Calculations on interstitial oxygen close to the interface of a-SiO2 on 1L MoS2 (0.1 Å into the monolayer MoS2 from interface 1, bonded to 1 S at charge 0, bonded to 1 S at charge -2) with HSE06+D3(BJ) (remark: one site in one model; one charge is only metastable; a charge may be bound only by the small cell; this method missed its lab check) yield a Franck–Condon level for the -1 → 0 charge change, measured up from the VBM of monolayer MoS2 of 1.79 eV, an E(q = 0, geometry of q = -1) − E(q = 0, relaxed geometry) of 0.43 eV and a 1D configuration coordinate offset ΔQ, charge states 0/-1 of 4.3 amu^½ Å.